Calculated properties

We ran r²SCAN on Nb2W3Mo2 (#12) (remark: metallic, and in good metals electrons carry most of the heat) and found that its K/μ is 2.32, its longitudinal speed of sound is 5.53 km/s, its transverse wave speed cT is 2.89 km/s, its mean sound velocity vm is 3.24 km/s, its θ_Debye is 380 K and its minimum lattice contribution to the thermal conductivity is 0.98 W/(m·K).
We ran r²SCAN+U on ZnNiF4 (C2/c) and found that its largest spin magnetic moment in an atom-centered sphere is 1.76 Bohr magnetons.